Simulation summary

With rev-vdW-DF2, we obtain for Cd₄GeSiO₈ in P2/m, #10 ((010) biaxial strain, ε = +1.6%) an electron effective mass m* of 0.14 m_0.
Calculations on Al₂In₅As₃Sb₄ in R3m, #160 with PET-OMAD-S (machine-learned potential) (remark: without LO-TO splitting) yield a highest Γ-point phonon frequency of 343 cm^-1.
With r2SCAN meta-GGA, we obtain for Al₄Nb in I4/m, #87 an electronic DOS in a window of about ±0.2 eV centered on the Fermi energy of 0.496 states/eV per atom.
With DFT (PBEsol), we obtain for Ni₂PdPt₂Co₃ in Pmmm, #47 (+2.4% strain along the [001] axis, no transverse cell relaxation) a net magnetic moment μ of 1.03 μB/atom.
With PET-OMat-S (machine-learned potential), we obtain for Pb₃Sc₂Ge in Pm, #6 a GH of 24.79 GPa, a Hill-averaged Young's modulus of 64.71 GPa, a ν_VRH of 0.305, a polycrystalline longitudinal elastic wave velocity vl of 3.164 km s⁻¹, a polycrystalline shear wave velocity of 1.676 km s⁻¹ and a Debye temperature from elastic constants of 191.8 K.
Calculations on AlNiPdHf in P-3m1, #164 with r2SCAN meta-GGA yield a reflectance R at λ = 589 nm of 39.10 %, a refractive index at a wavelength of 589 nm of 2.794, an optical extinction coefficient at a wavelength of 589 nm of 1.990, a refractive index at a wavelength of 193 nm of 1.512 and an optical extinction coefficient at a wavelength of 193 nm of 2.069.
Calculations on Sr4As2ClBr in Cmmm (P2/m order with 62% unlike pairs) with HSEsol yield a calculated E_gap of 0.52 eV.
Calculations on CuRb₂Cs₃SbAs in R3m, #160 with PBEsol+D3(BJ) yield an electron effective mass m* of 0.19 m_0.
With DFT (PBEsol), we obtain for InMg₄Se₅ in I4/mmm, #139 a formation enthalpy of -1.08 eV per atom.
Calculations on PtHf₂ZrS₈ in P3m1, #156 with rev-vdW-DF2 yield a formation enthalpy of -1.41 eV per atom.
With HISS, we obtain for Cu₅NiRh₄ in P3m1, #156 ((0001) biaxial strain, ε = -1%) an electronic DOS in a window of about ±0.2 eV centered on the Fermi energy of 0.275 states/eV per atom, a spin polarization near EF of -10.70 % and a maximum local spin moment of 1.411 Bohr magnetons.
Calculations on In3PAs2 in Imm2 with r2SCAN meta-GGA yield a formation enthalpy of -0.38 eV per atom.